Simulation summary

At the r2SCAN+rVV10 level, Ta2Se3 (C2/m) shows an interband ε2 (0.5 eV) of 17, an interband ε2 (0.75 eV) of 20, an interband ε2 (1 eV) of 18, an interband ε2 (1.25 eV) of 10, an interband ε2 (1.5 eV) of 9.7 and an interband ε2 (2 eV) of 8.7.
According to r2SCAN, Fe3Ir4 (I4/mmm) has an interband ε2 (3 eV) of 19 and an interband ε2 (5 eV) of 7.6.
At the r2SCAN level, cubic ScNiRuAl (F-43m, #216) shows an interband ε2 (3 eV) of 13 and an interband ε2 (5 eV) of 16.
At the r2SCAN+rVV10 level, orthorhombic LiPb2Br6 (Pnnm, #58) shows an interband ε2 (0.5 eV) of 4.1, an interband ε2 (0.75 eV) of 0.65, an interband ε2 (1 eV) of 1.8, an interband ε2 (1.25 eV) of 2.5, an interband ε2 (1.5 eV) of 2.0 and an interband ε2 (2 eV) of 1.6.